Calculated properties

orthorhombic Al1 C2 Hf4 (Cmcm) | r2SCAN meta-GGA | room-temperature resistivity 32.9 μΩ cm
trigonal B2 C2 O1 Ti4 (P-3m1) | r2SCAN meta-GGA | room-temperature resistivity 14.3 μΩ cm
cubic Tc2 Ti1 V1 (Fm-3m) | r2SCAN meta-GGA | room-temperature resistivity 9.0 μΩ cm
monoclinic O1 Sc2 (C2/c) | r2SCAN meta-GGA | room-temperature resistivity 63.6 μΩ cm
SmBi (Fm-3m) | DFT (PBEsol) | room-temperature resistivity 21.8 μΩ cm
Y3C2 (P-3m1) | DFT (PBEsol) | room-temperature resistivity 48.0 μΩ cm
FeN4 (P-1) | r2SCAN meta-GGA | room-temperature resistivity 48.7 μΩ cm
ZrBeC (P63/mmc) | DFT (PBEsol) | room-temperature resistivity 6.8 μΩ cm
monoclinic Ge3 Hf3 Ni1 (C2/m) | r2SCAN meta-GGA | room-temperature resistivity 76.2 μΩ cm
Rh8ZnGeSi2 (Pm) | DFT (PBEsol) | room-temperature resistivity 48.8 μΩ cm
tetragonal Al2 Cu1 Dy1 Zn1 (I4mm) | r2SCAN meta-GGA | room-temperature resistivity 10.1 μΩ cm
orthorhombic B8 Mg3 Sc1 (Fmmm) | r2SCAN meta-GGA | room-temperature resistivity 23.6 μΩ cm
RbAu5 (P6/mmm) | r2SCAN meta-GGA | room-temperature resistivity 13.7 μΩ cm
orthorhombic Cu5 Pt1 Zn3 (Imm2) | r2SCAN meta-GGA | room-temperature resistivity 6.7 μΩ cm
tetragonal Si3 Tc5 (I4/mcm) | r2SCAN meta-GGA | room-temperature resistivity 146.1 μΩ cm
Li2PdGa (F-43m) | r2SCAN meta-GGA | room-temperature resistivity 8.8 μΩ cm
trigonal F1 K2 Na5 (P-3m1) | r2SCAN meta-GGA | room-temperature resistivity 6.7 μΩ cm
tetragonal Au4 Pd5 Sm1 (P4/m) | r2SCAN meta-GGA | room-temperature resistivity 12.1 μΩ cm
LiSmBi2 (P4/nmm) | r2SCAN meta-GGA | room-temperature resistivity 31.9 μΩ cm
tetragonal As2 Br1 Rb2 Zn2 (I4/mmm) | DFT (PBEsol) | room-temperature resistivity 37.2 μΩ cm
tetragonal Co1 Ni1 Si4 (P4/mmm) | DFT (PBEsol) | room-temperature resistivity 6.9 μΩ cm
ReOs3B4 (P-6m2) | r2SCAN meta-GGA | room-temperature resistivity 9.4 μΩ cm
SmNiB4 (I4/mmm) | r2SCAN meta-GGA | room-temperature resistivity 34.0 μΩ cm
tetragonal thorium tetraboride (ThB4) (P4/mbm) | DFT (PBEsol) | room-temperature resistivity 8.2 μΩ cm